DFT results

crystal	symmetry	case	theory	result
TaRh2Al	I4/mmm, #139	neutral point defect Al_Rh, 32-atom cell, chemical potentials of the pure elements	PET-OMat-S (machine-learned potential)	formation energy E_f 1.5 eV
Rb2CdSnTe4	I-42m, #121	-	HSE06	calculated bandgap energy 1.7 eV